Computed values

## (111) face of bare rhodium, ordered monolayer of the alcohol C12H26O (R-OH → RO* + ½ H2, R = dodecyl)
optB88-vdW on rev-vdW-DF2 geometries results
remark: this kind of calculation missed its lab check
grafting density giving the lowest per-molecule energy (of 4.02, 4.6 and 5.36): 4.02 molecules/nm²

## CuAu-type In0.5Ga0.5As, V_As–Be_Ga pair, In and Ga in alternate (001) planes (the real alloy is mostly random), charge 0, Cs symmetry, local vibrational mode: the 3rd highest of 3
r²SCAN results
vibrational frequency in the harmonic approximation: 296 cm⁻¹
harmonic vibrational frequency (64-site supercell, single k-point): 306 cm⁻¹

## amorphous In-Ga-Zn oxide (In:Ga:Zn = 10:1:1), O atom (bonded to 2 In and 2 Zn; 3.33 Å from the defect) at an O vacancy holding one H (charge +1; as H on metal; the missing O was bonded to 4 In; nearest metals In at 2.1 Å, In at 2.1 Å, In at 2.5 Å, In at 2.9 Å and Zn at 3.7 Å)
r²SCAN results
remark: such values missed their lab check; a learned potential made the glass
C_Q(¹⁷O): 1.72 MHz
EFG asymmetry parameter η: 0.31

## gaseous ReO2F, name: fluorodioxorhenium
binary-encounter-Bethe (BEB) theory on G0W0 levels//ωB97X-D3(BJ) results
remark: not checked against measurements
peak total electron-impact ionisation cross-section: 8.64 Å²
electron energy at the peak of the ionisation cross section: 96 eV

## Ge(100)-(2×1), with one H on each dimer atom, reaction Ge-H* + SiH2Cl2 → Ge-SiH2Cl* + HCl (ligand exchange on a hydrogen-ended surface), 1.28 nm² cell
ωB97M-V//r²SCAN+rVV10 results
remark: not checked against measurements
energy barrier measured from the adsorbed state: 1.93 eV
transition-state energy relative to the separated reactants: 1.57 eV
backward barrier from the adsorbed products: 1.32 eV
overall kinetic barrier for reaction and desorption (largest cumulative climb between any state and a later one): 1.93 eV

## a-InGaZnO (In:Ga:Zn = 5:1:3), O atom (of a hydroxyl; neighbours In at 2.12 Å (which has 5 O), In at 2.25 Å (6 O), In at 2.44 Å (6 O); H at 1.042 Å; 1.04 Å from the defect) at interstitial H (charge +1; as a hydroxyl; nearest metals In at 2.6 Å, In at 2.6 Å, In at 2.7 Å, In at 2.7 Å and In at 2.8 Å)
HSE06 on r²SCAN geometries results
remark: such values missed their lab check; a learned potential made the glass
C_Q(¹⁷O): 3.62 MHz
EFG asymmetry parameter η: 0.35

## (101)-oriented α-cristobalite SiO2 with a single-silanol surface concentration of 4.9 × 10¹⁴ cm⁻², C atom (in C4H12NO3Si; bonded to 2 H, N and C) of the adsorbed product of the step O-SiH2(NEt2)* + O3 → O-SiH2(NEtCHMe-OOOH)* (earlier: SiH2(NEt2)2 binds at O-H and loses NEt2 as HNEt2), coverage = 0.61/nm2
r²SCAN ΔSCF on r²SCAN+rVV10 geometries results
remark: its lab check passed, but had no case like this; the product may have lower forms
C 1s binding energy (referenced to the vacuum level of the adsorbate-free surface, calibrated to one measured line): 291.40 eV

## cubic tantalum(III) nitride (TaN) [Fm-3m, no. 225], substrate-free layer, 0.47 nm thick, parallel to the (110) plane, at 300 K, for charge transport in the [001] direction in a slab of 3 atomic planes
PBEsol on rescaled r²SCAN geometries results
remark: not checked against measurements; functionals differ widely on its moments
ballistic conductance per unit width for a Fermi level shift of -0.2 eV: 5.53 G₀/nm
ballistic conductance per unit width for a Fermi level shift of -0.1 eV: 5.74 G₀/nm
ballistic conductance per unit width for a Fermi level shift of +0.1 eV: 6.12 G₀/nm
ballistic conductance per unit width for a Fermi level shift of +0.2 eV: 5.64 G₀/nm